Q: What does r²SCAN give for an N dangling bond bonded to two Si, close to the interface of Si3N4 on polar GaN faces (2.7 Å into the amorphous Si3N4 from interface 1, the Ga face, (0001), of GaN against Si3N4, total charge 0, reaction: N• + H2 → N-H + H) (remark: one path at one site in one model; the released atom ends up bonded, not free; not checked against measurements)?
A: The energy of the initial state relative to the neutral dangling bond alone and H2 in the gas is 0.86 eV, the energy of the transition state relative to the neutral dangling bond alone and H2 in the gas is 1.19 eV, the energy of the final state relative to the neutral dangling bond alone and H2 in the gas is -0.61 eV and the reaction energy from separated reactants to separated products is 0.04 eV.